[WC] tetragonal HfZr5In4 (No. 123), (110)-oriented surface, t_film = 8.8 Å: density of states within about 0.2 eV of the Fermi level = 1.135 states/eV per atom
[mBEEF] rhombohedral BaMgPdAl (No. 160), (11-20)-oriented surface, t_film = 8.9 Å: density of states within about 0.2 eV of the Fermi level = 0.715 states/eV per atom